Computed values

Si–N bond cleavage in Si(CH₃)₂(NH₂)-NHSiH₃ (a cluster model of SiCN) by H₂PO₄⁻ in aqueous solution, associative pathway, 3 additional explicit waters, etchant concentration 1 mol/L | ωB97M-V/SMD//B3LYP-D4 (remark: this method missed its lab check) | relative free energy of the product complex (PC) at 25 °C, with the sum of the isolated reactants set to zero: -15.1 kJ mol⁻¹
a-InGaO (In:Ga = 1:5), Ga atom (neighbours O at 1.82, 1.83, 1.90, 2.15 and 2.26 Å; nearest metal Ga at 2.90 Å), pristine, quenched model 7 | DFT (r2SCAN) (remark: not checked against measurements; a learned potential made the glass) | Ga 1s binding energy shift in the initial-state approximation, relative to the Ga mean in the pristine film: 0.31 eV
hexagonal GaN, complex formed by a Mn-for-Ga substitution and a N vacancy, charge -1, spin 2, about C1 symmetry, nucleus: Ga with 3 N at 1.97 to 2.02 Å, 2.76 Å from the atom with the most spin | hybrid DFT (HSE06) (remark: may be spin-contaminated; the isotropic part lacks core polarization) | principal value of A(⁶⁹Ga) closest to zero: -392 MHz | ⁶⁹Ga principal hyperfine coupling constant (second largest in magnitude): -393 MHz | gallium-69 hyperfine parameter along the principal axis of strongest coupling: -427 MHz
bilayer of GaSe-type GaInTe2 (Te-In-Ga-Te from the bottom) on GaSe-type GaInTe2 (Te-Ga-In-Te from the bottom) sliding from AbbA BaaB to AbbA CbbC stacking, stacking notation starts at the bottom, capitals mark anions | DFT (LDA) (remark: not checked against measurements; the LDA lacks long-range dispersion) | interlayer binding energy (in AbbA BaaB stacking): 10.57 meV/Å²